With HSE06-D3(BJ)//r2SCAN+rVV10, we obtain for the reaction O-H* + Hf(MeCp)2Me2 → O-Hf(MeCp)2Me* + CH4 (Hf(MeCp)2Me2 = dimethylbis(methylcyclopentadienyl)hafnium) on amorphous Al2O3 with 7.2 OH/nm² (2.22 nm² cell) (remark: r2SCAN+rVV10 missed its lab check on barriers; includes a surface proton's move; one patch of a glass that a learned potential made; the slab has a lower form) an activation barrier relative to the adsorbed state of 0.40 eV. With r2SCAN+rVV10, we obtain for the reaction GeH4 → GeH3* + H* (with the H going to the surface's O) on amorphous HfO2 with 6.7 OH/nm² (1.19 nm² cell) (remark: this method missed its lab check on barriers; one patch of a glass that a learned potential made; other bonds change too) an activation barrier relative to the adsorbed state of 0.87 eV and a transition-state energy relative to the separated reactants of 0.46 eV. With HSE06-D3(BJ)//r2SCAN+rVV10, we obtain for the etch step (*N)2(*NH)SiCl + HCl(g) → (*N)2SiCl2···*NH2 (HCl adding across the Si-N back bond (to *NH)) on β-Si3N4(0001) slab covered with 6.0 Cl/nm² and 6.0 NH/nm² (1.50 nm² cell) (remark: r2SCAN+rVV10 missed its lab check on barriers) an E_a (from the adsorbed state) of 1.99 eV, a transition-state energy relative to the separated reactants of 1.80 eV, a back-reaction barrier of 0.08 eV and an effective activation energy E_a,eff (greatest rise from any state to any later state) of 1.99 eV. With rev-vdW-DF2//r2SCAN+rVV10, we obtain for the reaction OMe* + SiMe3(NMe2) → NMe2* + SiMe3(OMe) (SiMe3(NMe2) = (dimethylamino)trimethylsilane) on α-cristobalite SiO2(101) with 4.9 OCH3 per nm² (1.63 nm² cell) (remark: r2SCAN+rVV10 missed its lab check on barriers; a lower, reacted state exists) an activation barrier relative to the adsorbed state of 1.84 eV. With ωB97M-V//r2SCAN+rVV10 with a CCSD(T) cluster correction, we obtain for the reaction Si-H* + SiMe3(NC4H8) → Si-SiMe3* + pyrrolidine (ligand exchange on a hydrogen-ended surface) on dimerized Si(100)-(2×1), θ(H) = 1 ML, one H on every dimer atom (1.18 nm² cell) (remark: not checked against measurements) an E_a from the adsorbed state of 1.28 eV, a transition-state energy relative to the separated reactants of 0.68 eV, an activation energy of the reverse reaction starting from the adsorbed products of 0.99 eV and an overall reaction barrier, maximum energy rise from any state to a subsequent state, including product desorption of 1.28 eV. With r2SCAN+rVV10, we obtain for the etch step *PtF + *F → PtF2(g) (the Pt is an adatom, and takes F from the terrace) on (111) surface of platinum carrying 0.9 F per nm² on the terrace (1.07 nm² cell) (remark: not checked against measurements; its electronic state is in doubt) an activation energy of 0.28 eV. With optB88-vdW//r2SCAN+rVV10, we obtain for the reaction C5HF6O2* + H2 → Hhfac + H* at a full inhibitor layer of hexafluoroacetylacetone (enol) (bound by Hhfac → C5HO2F6* + ½ H2; 2.0 per nm²) on bare W(110) (1.48 nm² cell) (remark: r2SCAN+rVV10 missed its lab check on layers' densities and losses; the adsorbed molecule has a nearly broken bond) an activation barrier relative to the adsorbed state of 1.26 eV. With r2SCAN+rVV10, we obtain for the etch step (*Si)2(*SiH)Ge(OH) + H2O(g) → (*Si)(*SiH)Ge(OH)2 + *SiH (H2O breaking the Ge-Si back bond) on H/Si0.5Ge0.5(100)-(2×1) at a coverage of one H on each dimer atom (at the Ge that starts bonded to O at 1.81, Si at 2.40, Si at 2.42 and Si at 2.46 Å, whose 2.42 Å bond breaks, 1.22 nm² cell) (remark: this method missed its lab check on barriers; one random arrangement of the alloy) an E_a (from the adsorbed state) of 1.77 eV, a transition-state energy relative to the separated reactants of 1.26 eV and a back-reaction barrier of 1.00 eV. With ωB97M-V//r2SCAN+rVV10, we obtain for the ligand transfer F* + BCl3 → Cl* + BFCl2, which hands Cl to a top Zr atom (originally bonded to 6 F; already with 2 Cl in place of as many F) on β-ZrF4(100) surface (1.54 nm² cell) (remark: r2SCAN+rVV10 missed its lab check on barriers) an E_a from the adsorbed state of 0.95 eV, a transition-state energy relative to the separated reactants of 0.41 eV and a reverse barrier from an intermediate of 0.24 eV. With HSE06-D3(BJ)//r2SCAN+rVV10, we obtain for the reaction O-H* + O-SiH2(NEt2)* → (O)2SiH2* + HNEt2 (later ligand exchange; following O-H* + SiH2(NEt2)2 → O-SiH2(NEt2)* + HNEt2; the grafted Si is bonded to one O of the surface) on amorphous InGaZnO4 with 6.9 OH/nm² (1.16 nm² cell) (remark: r2SCAN+rVV10 missed its lab check on barriers; may be largely strain; one patch of a glass that a learned potential made) an activation energy of 0.87 eV, an activation energy of the reverse reaction starting from the adsorbed products of 0.19 eV and an overall reaction barrier, maximum energy rise from any state to a subsequent state, including product desorption of 1.68 eV. With r2SCAN+rVV10, we obtain for the etch step (*Ge)2(*GeH)GeH + H2(g) → (*Ge)2GeH2 + *GeH2 (H2 breaking the Ge-Ge dimer bond) on (2×1) Ge(100) with one hydrogen atom chemisorbed on each atom of the surface dimers (1.28 nm² cell) (remark: this method missed its lab check on barriers) an E_a (from the adsorbed state) of 2.12 eV, a transition-state energy relative to the separated reactants of 2.11 eV and a back-reaction barrier of 2.09 eV. Calculations on the etch step *RuCl3 + *Cl → RuCl4(g) (the Ru is an adatom, and takes Cl from the terrace) on (0001) surface of ruthenium carrying 4.0 Cl per nm² on the terrace (1.01 nm² cell) with RPBE//r2SCAN+rVV10 (remark: not checked against measurements; a lower path may exist; its electronic state is in doubt; the saddle may be that of another motion) yield an activation energy of 0.13 eV and an E_a,rev (from the adsorbed products) of 0.33 eV. Calculations on the reaction Mo(C6H6)2 → Mo(C6H6)* + C6H6 on Cu2O(100) with 5.6 bridging OH per nm² (a model of copper's native oxide) (1.43 nm² cell) with rev-vdW-DF2//r2SCAN+rVV10 (remark: r2SCAN+rVV10 missed its lab check on barriers; a higher saddle may lie on the way; a lower path may exist; an unconfirmed saddle; its electronic state is in doubt) yield an activation barrier relative to the adsorbed state of 1.61 eV. With rev-vdW-DF2//r2SCAN+rVV10, we obtain for the reaction W(CO)6 → W(CO)5* + CO* at a full inhibitor layer of butanethiol (bound by BuSH → C4H9S* + ½ H2; 5.6 per nm²) on clean TiN(100) surface (1.78 nm² cell) (remark: not checked against measurements; from a constrained structure, not a true saddle; its electronic state is in doubt; the inhibitors move aside, over an unknown barrier; the reference layer relaxed to a lower form) an activation barrier relative to the adsorbed state of 5.88 eV. With ωB97M-V//r2SCAN+rVV10, we obtain for the etch step *AsH + HCl(g) → Cl (on 2 Ga) + *AsH-H (HCl splitting its H-Cl bond) on GaAs(100)-(2×2), ending in As dimers with one H each (1.28 nm² cell) (remark: not checked against measurements) an E_a from the adsorbed state of 1.11 eV, a transition-state energy relative to the separated reactants of 0.78 eV, a transition-state energy relative to the final state, E_TS − E_FS of 1.50 eV and a max_(i<j) (E_j − E_i) along the reaction path of 1.11 eV. Calculations on the etch step *IrF3 + *F → IrF4(g) (the Ir is an adatom, and takes F from the terrace) on (111) surface of iridium carrying 1.0 F per nm² on the terrace (1.02 nm² cell) with RPBE//r2SCAN+rVV10 (remark: not checked against measurements; a higher saddle may lie on the way; a structure isn't fully relaxed) yield an activation energy of 0.84 eV and an E_a,rev (from the adsorbed products) of 0.22 eV. With r2SCAN+rVV10, we obtain for the reaction H* + H* → H2(g) (recombinative desorption) at the two atoms of one dimer (Si-H and Si-H) on H-covered Si(001)-2×1, with one Sn atom in the nearest like top site that isn't bonded to the site (2.36 nm² cell) (remark: this method missed its lab check on barriers) an activation energy of 2.68 eV and an activation energy of the reverse reaction starting from the adsorbed products of 0.52 eV. Calculations on the etch step NF3(g) → F (on 2 Mo) + NF2 (near the surface, with no covalent bond to it) (NF3 breaking its N-F bond) on monolayer MoS2, with one top S in 16 missing (1.40 nm² cell) with rev-vdW-DF2//r2SCAN+rVV10 (remark: not checked against measurements; the path was followed in a higher electronic state) yield an E_a (from the adsorbed state) of 0.16 eV, a transition-state energy relative to the separated reactants of -0.02 eV, a back-reaction barrier of 1.63 eV and an effective activation energy E_a,eff (greatest rise from any state to any later state) of 0.16 eV. Calculations on the reaction Ti-O + H2O → Ti-OH + H-O of one molecule with one Ti-O bond in SrTiO3 in the amorphous state (at one 1.8 Å bond picked for a low transition state, with the attacked Ti bonded to 5 O, and the leaving O to 1 Ti and 3 Sr at angles of 100°, 100° and 106° to the bond) with r2SCAN+rVV10 (remark: barely checked against measurements; a learned potential made the glass; other bonds change too; probably about 0.2 eV too low, to judge by coupled cluster on molecules; the search is unsure in glasses with a metal; includes the molecule's move from another atom, where it may react more easily; the attacked bond doesn't fully break; a higher saddle may lie on the way) yield an E_act with respect to the molecule's most favorable state next to the bond of 0.29 eV. Calculations on the reaction O-H* + Ru(EtCp)(NC4H4) → O-Ru(EtCp)* + pyrrole (Ru(EtCp)(NC4H4) = (ethylcyclopentadienyl)(pyrrolyl)ruthenium) on amorphous Ta2O5 with 4.7 OH/nm² (1.27 nm² cell) with rev-vdW-DF2//r2SCAN+rVV10 (remark: r2SCAN+rVV10 missed its lab check on barriers; a lower path may exist; one patch of a glass that a learned potential made; the slab has a lower form) yield an activation barrier relative to the adsorbed state of 1.14 eV and a transition-state energy relative to the separated reactants of -0.63 eV. With rev-vdW-DF2 on r2SCAN+rVV10 geometries, we obtain for the reaction Si-CH3 + NH3 → Si-NH2 + CH4 of one molecule with one Si-CH3 bond in OSG (SiCOH) with one methyl group per three Si atoms (modeled as Si30C10O55H30) (at the bond with the lowest transition state found) (remark: barely checked against measurements; the glass is a bond-switching model; probably about 0.2 eV too low, to judge by coupled cluster on molecules) an E_act with respect to the molecule's most favorable state next to the bond of 1.91 eV. With RPBE//r2SCAN+rVV10, we obtain for the reaction NH2* → NH* + H* (decomposition of an adsorbed fragment; the group's H moves to a surface Si atom that is two bonds from its site) at two neighbouring top atoms (Si-NH2 and bare Si) on otherwise hydrogen-covered 4H-SiC(0001) (0.98 nm² cell) (remark: r2SCAN+rVV10 missed its lab check on barriers) an activation energy of 1.66 eV and a reverse barrier height E_b,rev of 0.60 eV. With optB88-vdW//r2SCAN+rVV10, we obtain for the reaction Ru(EtCp)(dmpd) → Ru(dmpd)* + EtCp* (Ru(EtCp)(dmpd) = (2,4-dimethylpentadienyl)(ethylcyclopentadienyl)ruthenium) on bare Cu(111) (0.88 nm² cell) (remark: r2SCAN+rVV10 missed its lab check on barriers; crowded by its periodic images; the saddle covers only part of the step) an activation barrier relative to the adsorbed state of 1.50 eV and a transition-state energy relative to the separated reactants of 0.34 eV. Calculations on the reaction N (adatom) + As (top layer) → N (top layer) + As (adatom) (an adatom's exchange into the top layer) on clean GaAs(110) (1.35 nm² cell) with HSE06-D3(BJ)//r2SCAN+rVV10 (remark: not checked against measurements) yield an E_a from an intermediate of 1.47 eV and a reverse barrier height E_b,rev of 1.57 eV.